{"formula": "La₂CrAlO₆", "sg": "R-3", "xc": "PET-OMat-S (machine-learned potential)", "V/N [Å³ per atom]": 12}